| formula | symmetry | case | functional | ionization energy [eV] |
|---|---|---|---|---|
| hexagonal Sr2PtO4 (10-10) | No. 189 | - | r²SCAN | 3.22 |
| monoclinic NaCuMgSnS4 (010) | No. 7 | - | r²SCAN | 4.64 |
| triclinic Cu2Mo4O13 (100) | No. 2 | - | r²SCAN | 6.29 |
| orthorhombic KCuTiS3 (130) | No. 63 | - | r²SCAN | 4.51 |
| MgGa2SiN4 | I-42m | (102) surface | r²SCAN | 5.28 |
| tetragonal CuV2O6 (100) | No. 122 | - | r²SCAN | 7.70 |
| trigonal Ba2CaH6 (10-11) | No. 164 | - | r2SCAN+rVV10 | 4.79 |
| β-Al2Te3 (001) | - | - | r2SCAN+rVV10 | 5.23 |
| monoclinic LiMg2CdAlS5 (101) | No. 5 | - | r2SCAN+rVV10 | 6.52 |
| monoclinic InGaI3 (110) | No. 14 | - | r2SCAN+rVV10 | 5.81 |
| LiCuSi2B12 | P-1 | (100) surface | r²SCAN | 4.58 |
| TiSi2O6 | C2 | (001) surface | r²SCAN | 8.41 |